First-principles data

1. La_i in amorphous Ga<sub>2</sub>O<sub>3</sub>, mean over cells' lowest sites: HSE06 on r²SCAN geometries (remark: not checked against measurements; a learned potential made the glass; a charge between them is left out, as it didn't stay on the guest) ε(1+/3+) − E<sub>v</sub> 3.06 eV